Calculated properties

crystal; space group; theory; enthalpy of formation [eV atom⁻¹]
CuNiCoSnS₄; I4̄; r²SCAN+rVV10; -0.43
W₂Te₃; P1̄; r²SCAN+rVV10; -0.05
CuSiO₃; Pmc2₁; r²SCAN+U; -2.15
ScGa₂CrSe₆; Pmn2₁; r²SCAN+rVV10; -1.05
MoFe3Au3ZnSn; P4mm; r2SCAN meta-GGA; -0.02
VCr₂Cu; P2₁/m; r2SCAN meta-GGA; 0.01
FeCo2Al3; P4/mmm; r2SCAN meta-GGA; -0.43
Nb₂VN₃; P6̄2m; r2SCAN meta-GGA; -1.29